DFT results

Within DD-r2SCAN + one-dimensional multiphonon theory with HSE06 coupling, a Hf–F defect pair (Hf_{Si}–F_{i}) in quartz (silicon(IV) oxide) (P3_221, No. 154) (net spin 0 μB at charge +1 and 1 μB at charge 0, in a metastable form at charge +1) (remark: the same atoms are lower as another defect; a lower electronic state was found; one vibration describes it poorly; such values missed their lab check badly, and real capture can be far faster) is found to have a direct multiphonon capture cross-section at 300 K (hole capture at charge 0) of 2e-20 cm².

A C atom (bonded to H and 3 C) of gaseous isobutane (isolated molecule) was studied in all-electron r2SCAN ΔSCF on r2SCAN+rVV10 geometries, where its core-level C 1s binding-energy shift (relative to C bonded to 4 H in gaseous CH4) equals -0.20 eV.

Within HSE06-D3(BJ)//r2SCAN+rVV10, the etch reaction ScF3(s) + 3 NH3(g) → Sc(NH2)3(g) + 3 HF(g) of crystalline ScF3 (Pm-3m) (remark: only r2SCAN+rVV10 has a lab check's verdict) is found to have an overall reaction energy per atom removed of 7.66 eV.

Within r2SCAN meta-GGA, interstitial Ar in IrAl (Pm-3m) (most stable site, Ar next to 4 Al and 2 Ir) (remark: the real crystal is probably full of vacancies, unlike this ideal one; rough, from a coarse k-mesh) is found to have a relaxation volume of 29.3 Å³.

Within rev-vdW-DF2, the reaction H2* → 2 H* on Mo(321) precovered with 3.6 N(CH3)2 per nm² (1.11 nm² cell) (remark: this method missed its lab check on clean surfaces' barriers; an adsorbed state may be short-lived; it may split as it lands) is found to have an activation barrier from the adsorbed reactant of 0.03 eV.

Within r2SCAN meta-GGA, an In atom (bonded to 5 O; 3.51 Å from the defect) at two interstitial H from a split H2 (charge 0; as one H on metal and a hydroxyl; the metals nearest to either H are In at 1.8 Å, Ga at 2.6 Å, In at 2.7 Å, In at 2.7 Å and In at 2.8 Å) in amorphous In-Ga-O with In:Ga = 2:1 (remark: such values missed their lab check, which had only other elements; a learned potential made the glass) is found to have a quadrupole coupling C_Q of ¹¹⁵In of 202 MHz and a field-gradient asymmetry η of 0.56.

Vanadium substituting for Al in cubic AlSc (Pm-3m, No. 221) (rich limits set by the pure elements or spontaneous vacancies, ignoring other compounds) was studied in optB86b-vdW on r2SCAN geometries (remark: not checked against measurements), where its solution energy (Sc-rich, V from bulk V) equals -0.12 eV and its solution energy (Al-rich, V from bulk V) equals 0.83 eV.

A Sb–O defect pair (Sb_{Si}–O_{i}) in zinc-blende SiGe (an ordered alloy, charge -1, Cs symmetry, local vibrational mode: the 8th highest of 8, in a phonon gap) was studied in r2SCAN meta-GGA (remark: its lab check passed, but had no case like this), where its harmonic wavenumber equals 267 cm-1 and its harmonic wavenumber (¹⁸O in place of ¹⁶O at the defect's O) equals 259 cm-1.

V,N-codoped polar orthorhombic ZrO2 (Pca2₁) with V on 12.5% of cation sites and N on 6.25% of anion sites (stress-free, one quasi-random Zr28V4O60N4 cell, uniform polarization reversal through the tetragonal structure) was studied in DFT-LDA (remark: the same calculation in r2SCAN+rVV10 missed its lab check; the polar phase is strongly distorted; a more distorted form of the stress-free polar phase is lower; real films switch at far lower fields), where its intrinsic coercive field from the path's steepest slope (forward) equals 17.0 MV/cm and its intrinsic coercive field from the path's steepest slope (backward) equals 9.7 MV/cm.

Within PBEsol on r2SCAN+rVV10 geometries, a (111)-stacked superlattice of perovskite-structured CaTiO3 and CaHfO3 (3 and 1 cation planes in turn, stress-free, space group P21/c, pseudocubic axes a ≤ b ≤ c) (remark: not checked against measurements) is found to have a mean Born effective charge of Ca along a of 2.40 e, a mean Born effective charge of Ca along b of 2.45 e, a mean Born effective charge of Ca along c of 2.45 e, a mean Born effective charge of Ti along a of 6.69 e, a mean Born effective charge of Ti along b of 6.62 e and a mean Born effective charge of Ti along c of 6.62 e.

Within PBEsol on HSE06 geometries, vanadium (V, which isn't a vacancy) on Ga's site in zinc-blende GaAs (F-43m) (charge 0, spin 1, about Td symmetry, nucleus: As with 4 Ga at 2.45 to 2.46 Å, 6.18 Å from the atom with the most spin, mean of 12 alike) (remark: the isotropic part lacks core polarization; in a test radical the isotropic part was over 25% off the all-electron value) is found to have an isotropic ⁷⁵As hyperfine coupling a of 0.79 MHz and an axial ⁷⁵As hyperfine coupling b (A∥ = a + 2b) of -0.60 MHz.

One impact of a neutral 50 eV Ar atom on bare Cu(100) (incident along the normal, on a line that passes 0.95 Å from Cu at the top and 1.75 Å from Cu at the top, slab at 0 K) was studied in r2SCAN molecular dynamics (remark: one trajectory, not a mean), where its kinetic energy of the reflected Ar equals 1.16 eV, its share of its energy that the reflected Ar keeps equals 2.3 %, its exit angle of the reflected Ar (from the normal) equals 23 degrees and its scattering angle of the reflected Ar (from its incident direction) equals 157 degrees.

An O atom (neighbours Zn at 1.90 Å (which has 4 O), Zn at 1.91 Å (4 O), Zn at 1.94 Å (4 O), Zn at 2.36 Å (5 O)) in amorphous In-Zn oxide (In:Zn = 1:1) (defect-free, quenched sample 5) was studied in r2SCAN ΔSCF (remark: not checked against measurements; a learned potential made the glass), where its core-level O 1s binding-energy shift (relative to its element's mean in the defect-free film) equals -0.44 eV.

Within r2SCAN meta-GGA, polar orthorhombic (Pca21) ZrO2 with Sc on 3.12% of the cation sites and H on 1.56% of the anion sites (stress-free, one quasi-random Zr31ScO63H cell, single domain, axis 1 the long one and 3 along the polarization as counted from fluorite) (remark: not checked against measurements) is found to have an elastic constant C44 of 84 GPa, an elastic constant C55 of 83 GPa and an elastic constant C66 of 118 GPa.

Within r2SCAN ΔSCF, the metal atom (of those within 4 Å) whose 1s level changes most at interstitial H (charge +1) in amorphous In-Zn oxide (In:Zn = 1:2) (remark: not checked against measurements; a learned potential made the glass; without the cell's charged background, about 0.2 eV higher per unit of positive charge; some sites aren't minima in HSE06; some sites include a lasting rearrangement of the glass) is found to have a core-level Zn 2p binding-energy shift (relative to its element's mean in the defect-free film, mean over 21 sites where that is Zn) of 0.25 eV, a core-level Zn 2p binding-energy shift (relative to its element's mean in the defect-free film, lowest of 21 sites where that is Zn) of -0.22 eV, a core-level Zn 2p binding-energy shift (relative to its element's mean in the defect-free film, highest of 21 sites where that is Zn) of 0.55 eV, a core-level Zn 2p binding-energy shift (relative to its element's mean in the defect-free film, mean over the 17 sites where it's bonded to 4 O) of 0.28 eV and a core-level Zn 2p binding-energy shift (relative to its element's mean in the defect-free film, mean over the 3 sites where it's bonded to 5 O) of 0.00 eV.

Within r2SCAN meta-GGA, the oxygen vacancy with an added hydrogen atom near the interface of orthorhombic Hf0.5Zr0.5O2(100) deposited on amorphous SiO2 (5.9 Å into the orthorhombic Hf0.5Zr0.5O2 from interface 1) (remark: one site in one model; not checked against measurements) is found to have a binding energy (positive if bound) relative to a free H atom (charge +1 before and after) of 3.75 eV, a binding energy (positive if bound) relative to a free H atom (charge 0 before and after) of 3.03 eV, a binding energy (positive if bound) relative to a free H atom (charge -1 before and after) of 3.19 eV, a binding energy (positive if bound) relative to a free H atom (Fermi level at mid-gap of orthorhombic Hf0.5Zr0.5O2) of 3.16 eV and a binding energy (positive if bound) relative to a free H atom (Fermi level at the CBM of orthorhombic Hf0.5Zr0.5O2) of 3.07 eV.

Ni substituting for Al in cubic Al3GaP4 (P-43m, No. 215) (an ordered alloy) was studied in r2SCAN meta-GGA (remark: this charge state isn't settled), where its Bader charge of the Ni atom (defect charge +1) equals 0.38 e.

the SiH(CH2)(CH3)2 + CH4 abstraction channel of the gas-phase SiH(CH3)3 + CH3 reaction was studied in ωB97X-D3(BJ), where its activation entropy at 298 K and 1 bar (from separated reactants, doublet path) equals -119.0 J/(mol K) and its zero-point contribution to the activation enthalpy (from separated reactants, doublet path) equals -2.6 kJ/mol.

N2O on the unpassivated (111) face of bixbyite-phase Y2O3 (coverage 0.52 per nm², intact) was studied in r2SCAN+rVV10, where its net Bader charge on the adsorbate equals -0.03 e and its vacuum level shift on adsorption equals -0.10 eV.

Within r2SCAN ΔSCF on r2SCAN+rVV10 geometries, a Mo atom (bonded to 4 Ta of the surface) of reacted MoCl5 (split into Mo (on Ta) and 5 × Cl (on Ta)) on bare Ta(110) surface (coverage 0.81 per nm²) (remark: its lab check passed, but had no case like this; its calibration, in a metal, may not carry over; other products may be lower; less sure for a transition metal in a compound) is found to have a core-level Mo 3d5/2 binding energy (from the Fermi level, calibrated to one measured line) of 226.66 eV.

the nitrogen vacancy with an added fluorine atom near the interface of SiO2 deposited on the polar faces of GaN (1.3 Å into the GaN from interface 1, the Ga face, (0001), of GaN against SiO2) was studied in TASK (remark: one site in one model; a metastable level in HSE06; the same calculation in HSE06 missed its lab check), where its transition level above valence band of GaN (+2/+1) equals 1.42 eV.

Within r2SCAN on HSE06 geometries, Ti on Mg's site next to a vacancy of Mg in MgO (Fm-3m) (charge +2, spin 1, about C2v symmetry, nucleus: Ti with 6 O at 1.88 to 2.10 Å, part of the defect, 4.58 Å from the atom with the most spin) (remark: HSE06, which gave the structure, may spread the hole too far) is found to have a net spin on the atom (in its Voronoi cell) of -0.002 electrons.

Within RPBE//r2SCAN+rVV10, the reaction O-H* + Al(OMe)3 → O-Al(OMe)2* + MeOH (first ligand exchange) on hydroxylated α-phase Al2O3(0001) at 15.3 bridging OH per nm² (1.37 nm² cell) (remark: r2SCAN+rVV10 missed its lab check on barriers) is found to have an activation barrier (from the adsorbed state) of 0.31 eV, a transition-state energy (relative to the separated reactants) of -0.77 eV and a reverse barrier (from the adsorbed products) of 0.17 eV.

Within HSE06-D3(BJ)//r2SCAN+rVV10, the etch step H(g) → H (on the site's own Ge), with the surface's Ge-Ge parted (the first reaction of H• near the Ge-Ge back bond of (*Ge)(*GeF)GeF2; once the site has reacted with 1 F2) on (110) surface of germanium with one F atop every top-layer Ge atom (1.36 nm² cell) (remark: not checked against measurements) is found to have a reaction energy (from the separated reactants to the product) of -1.44 eV.